Calculated properties

Within SevenNet-0 (machine-learned potential), the neutral Ti vacancy (VTi) (8-fold site) in Ti5Ge3 (titanium germanide) [P63/mcm, No. 193] (32-atom cell, Ti-rich) is found to have a formation energy E_f of 1.83 eV.
SnGeSi6O16 [Fmmm] was studied in AM05, where its V/N equals 8.6 Å³ per atom.
Within r2SCAN, the (110) face of ordered Mg0.5Cd0.5O [P4/mmm, No. 123] (11.5 Å film) (remark: doubtful: it includes the strain energy of another functional's geometry) is found to have a surface energy per unit area of 0.68 J/m^2.
The (10-10) face of IrCo intermetallic [P63/mmc, No. 194] (9.2 Å film) was studied in SevenNet-0 (machine-learned potential) (remark: not the ground state), where its surface energy per unit area equals 2.09 J/m^2.
Al2Ga4AsP5 [P1, No. 1] was studied in MACE-MPA-0 (machine-learned potential), where its longitudinal wave velocity of the polycrystalline aggregate equals 6.205 km s⁻¹, its transverse elastic wave velocity in the polycrystal equals 3.391 km s⁻¹ and its θ_D from elastic constants equals 405.9 K.
Within r2SCAN+D3(BJ), ordered ZnS0.5Se0.5 [P3m1, No. 156] is found to have a computed band gap of 2.15 eV.
ordered Zr0.5Ti0.5Si2 [F222, No. 22] was studied in PBE, where its E_form equals -0.53 eV atom⁻¹.
TiTa3O8 (titanium tantalum oxide) [P2/m, No. 10] was studied in PBEsol, where its V/N equals 11.4 Å³ per atom.